First-principles data

## W(110)-(2×1) with 0.5 ML of O in threefold hollow sites, surface W atom (bonded to H, O and 10 W; 1.1 Å below the adsorbate-free surface's top heavy atom) beside the adsorbed product of the step NH3 → NH2* + H* (NH3 dissociates at a bond to H), surface coverage 0.88 nm⁻²
RPBE ΔSCF on r2SCAN+rVV10 geometries results
remark: its lab check passed, but had no case like this; the product may have lower forms
binding energy of the W 4f7/2 photoemission line (zero at the Fermi level, calibrated using one measured line): 31.56 eV
W 4f7/2 binding energy shift relative to the substrate peak: 0.17 eV